Calculated properties

Crystal, Case, Method, Remark, Result
Al(C2H5)2(hfac) adsorbed on Al-terminated θ-CuAl2(001), hfac: hexafluoroacetylacetonate, rev-vdW-DF2, -, shortest bond from adsorbate O to surface Al 1.93 Å; shortest bond from adsorbate C to surface Al 2.21 Å; longest Al-C bond length within the adsorbate 1.99 Å; longest C-C bond length within the adsorbate 1.54 Å; longest Al-O bond length within the adsorbate 1.94 Å; longest O-C bond length within the adsorbate 1.46 Å
CH3O adsorbed on the Al/Ni-terminated NiAl(110) surface, -, rev-vdW-DF2, -, shortest bond from adsorbate O to surface Al 1.95 Å; shortest bond from adsorbate O to surface Ni 2.18 Å; C-H bond length within the adsorbate 1.10 Å; C-O bond length within the adsorbate 1.45 Å
HCOOH on amorphous Al2O3 (7.2 F per nm²), "coverage 0.90 × 10¹⁴ cm⁻², molecular state", r2SCAN+rVV10, "one small patch, and a learned potential made the glass; the surface is metastable, as it has a lower form", "shortest bond from adsorbate O to surface Al 1.89 Å; shortest hydrogen bond (O-H···F, from the adsorbate's H to the acceptor) 1.65 Å; largest change in C-O bond length on adsorption -0.060 Å; largest change in O-H bond length on adsorption 0.030 Å; largest change in C-H bond length on adsorption -0.005 Å"